- cation-deficient rocksalt GaN with 18.8% Ge and 6.25% compensating vacancies on the cation sublattice, zero stress, one Ga₃₆Ge₉N₄₈ special quasirandom structure (SQS): LDA (remark: not checked against measurements) unit-cell parameter a 4.177 Å
- Cu_Al at the Σ3 (111)[11̄0] STGB in CsCl-type NiAl, Γ = 1/0.57 atoms/nm²: RPBE (remark: not checked against measurements) Δ(2γ_int) per solute atom in the Rice-Wang model, solute at its most stable site on either fracture surface (negative = embrittling) -0.25 eV
- InGaZnO₄ with an amorphous structure, O atom (bonded to 2 In and 1 Ga; 2.81 Å from the defect) at interstitial H (charge +1; as a hydroxyl; nearest metals Zn at 2.3 Å, Zn at 2.3 Å, Zn at 2.5 Å, In at 2.6 Å and Ga at 2.9 Å): HSE06 on r2SCAN geometries (remark: such values missed their lab check; a learned potential made the glass) oxygen-17 quadrupolar coupling C_Q 4.80 MHz
- Ga₂O₃ with an amorphous structure, O atom (bonded to 3 Ga; to 4 Ga without the defect; 2.13 Å from the defect) at an O vacancy holding one H (charge +1; as H on metal; the missing O was bonded to 3 Ga; nearest metals Ga at 1.9 Å, Ga at 2.2 Å, Ga at 2.3 Å, Ga at 3.3 Å and Ga at 3.7 Å): HSE06 on r2SCAN geometries (remark: such values missed their lab check; a learned potential made the glass) oxygen-17 quadrupolar coupling C_Q 5.91 MHz
- substrate-free HfO₂ film with a thickness of 8 cation layers, cut parallel to the (011) plane of the polar Pca21 crystal, polar direction c, strained +1.5% along both in-plane directions, no surface passivation: one-shot HSE06 on r2SCAN+rVV10 orbitals and geometries (remark: this method missed its lab check; it may have no barrier to the lower form; only metastable; the k-mesh can miss a band edge) IE from the bulk valence band edge (P⁺ face) 6.17 eV, E_vac − E_VBM(bulk) at the negative polar surface 7.89 eV
- junction of (110)-oriented bcc W with (111)-oriented fcc Al, bottom-to-top order, 14:15 surface-cell match, maximum strain 1.6%, 11° twist between close-packed rows of successive crystals: PBEsol + SOC + Landauer transport (remark: the same calculation in r2SCAN missed its lab check; an idealized interface) resistance–area product (RA) 2.00 fΩ m², electron reflection coefficient R (mean), bottom W side incidence 54.5 %, mean electron reflection probability for incidence from the upper Al 78.0 %, Landauer conductance per unit cross-sectional area 0.3319 ×10¹⁵ S/m²
- H₂O on O-precovered Ru(0001) (3.9 O/nm²), slab area 1.02 × 10⁻¹⁴ cm² per cell: r2SCAN+rVV10//rev-vdW-DF2 (remark: the same calculation in rev-vdW-DF2 missed its lab check on clean surfaces) surface binding energy of the adsorbate, E_b (negative if bound) -1.01 eV, weakening of adsorption relative to the clean surface (positive if weaker) -0.27 eV
- gas-phase adduct of GaF₃ with CH₃OH preceding protonolysis to Ga(CH₃O)F₂ and HF, singlet state: PBE0-D3(BJ)//ωB97X-D3(BJ) (remark: not checked against measurements) enthalpy at 298 K with respect to the infinitely separated reactants -116.2 kJ/mol
- hydroxylated hexagonal La₂O₃(0001) (10.0 OH/nm²), O atom (in ClMoO2; bonded to Mo, and to La of the surface; accepting an H bond from O) of the adsorbed product of the step O-H* + MoO2Cl2 → O-MoO2Cl* + HCl, surface coverage 0.83 nm⁻²: HSE06 ΔSCF on r2SCAN+rVV10 geometries (remark: its lab check passed, but had no case like this; one of several forms of this termination; the surface is metastable, as it has a lower form; the product may have lower forms; a little less sure, as it converged slowly) oxygen 1s ionisation energy referred to the adsorbate-free surface's vacuum level after calibration against a single measured line 534.30 eV
- gaseous RuI2(CO)2, name: dicarbonyldiiodoruthenium: ωB97M-V//ωB97X-D3(BJ) lowest-energy spin multiplicity 1
- quartz (silica) [P3₂21], Cd on the Si site, spin state with total moment 0 μB for defect charge 0 and 1 μB for defect charge -1: HSE06 (remark: it has rearranged away from the named sites) charge-state transition level (1−/0) referenced to the VBM 2.85 eV, charge-state transition level (1−/0) under the CBM 4.97 eV
- the reaction N2H4* → NH2NH* + H* on Rh(111) precovered with 4.0 Cl per nm², 1.01 nm² cell: harmonic transition-state theory on rev-vdW-DF2 (remark: this method missed its lab check on clean surfaces' barriers; any barrier to entering the layer is left out) common logarithm of the reaction probability per surface collision from the gas phase at 300 °C, layer blocking not included 0.0
- amorphous phase of In-Ga-Zn-O with 3:2:1 cation stoichiometry, O atom (bonded to 2 In and 1 Ga; to 3 In and 1 Ga without the defect; 3.12 Å from the defect) at an O vacancy (charge 0; the missing O was bonded to 3 In and 1 Ga; nearest metals In at 1.4 Å, Ga at 2.1 Å, In at 2.3 Å, In at 2.6 Å and Zn at 3.3 Å): LAK on r2SCAN geometries (remark: such values missed their lab check; a learned potential made the glass; it may ionize in a larger cell) oxygen-17 quadrupolar coupling C_Q 2.97 MHz
- monoclinic ordered In₀.₁₂₅Al₀.₈₇₅N [Cm], Bi on the Al site, chemically ordered alloy, 2a site, 4 N neighbors, mean bond length 1.91 Å: HSE06 no-phonon line energy for electron trapping by the defect in charge state +1 2.31 eV, reorganization energy for electron capture by the q = +1 defect 0.68 eV, average phonon energy ⟨ħω⟩ for electron trapping at a defect of charge +1 78 meV, HR factor S, lower limit (e⁻ capture, charge state +1) 8.7, classical electron capture barrier for charge state +1 0.98 eV, peak emission energy E_em for electron capture at charge +1 (if radiative) 1.63 eV
- gas-phase abstraction from RhF₆ by atomic hydrogen to form RhF₅ and HF: ωB97X-D3(BJ) ΔS_r(T = 298 K, P = 1 bar) 64.6 J/(mol K), ΔZPE of reaction 16.0 kJ/mol
- Ruddlesden-Popper Sr3Ti2O7, (001) film clamped to the lattice of SrMoO3, space group Fmm2, the ideal Ruddlesden-Popper cell's axes a ≤ b, single domain at 0 K and fixed strain: r2SCAN+rVV10 with PBEsol's Born charges and ε∞ (remark: this method missed its lab check; functionals give different space groups; the cell is polar, so this may be a frozen ferroelectric's response) average static dielectric constant 119, static out-of-plane permittivity 24.0, static relative permittivity along the a axis 167, b-axis static dielectric constant 167, static permittivity parallel to the c axis 24.0